{"formula": "Al₆Re", "sg": "Cmcm", "case": "0.2 at% Al above stoichiometry", "xc": "r²SCAN + dilute-defect thermodynamics", "remark": "this method missed its lab check on diffusion in compounds", "apparent activation energy of b-axis diffusion at 300 °C, Al vacancy mechanism, formation plus migration [eV]": 2.13, "Ea^eff (Al_i, b axis, 300 °C), formation + migration [eV]": 1.76}